Simulation summary

1. [Fe(C2H3N3)2(H2O)4]3+ cation in aqueous media, octahedral, sextet, ligand bound by 2 ring N, protonated at ring N ×2; ligand, in any protonation state: 1,2,4-triazole: ωB97M-V/SMD//B3LYP-D4 with no outer waters Wiberg bond order from Fe to the ligand's ring N 0.28, lowest Wiberg bond order from Fe to water 0.25, highest Wiberg bond order from Fe to water 0.26
2. [Fe(C5H5N)(H2O)5]3+ cation in aqueous media, octahedral, sextet, ligand bound by 1 ring N; ligand, in any protonation state: pyridine: ωB97M-V/SMD//B3LYP-D4 with no outer waters Wiberg bond order from Fe to the ligand's ring N 0.32, lowest Wiberg bond order from Fe to water 0.23, highest Wiberg bond order from Fe to water 0.26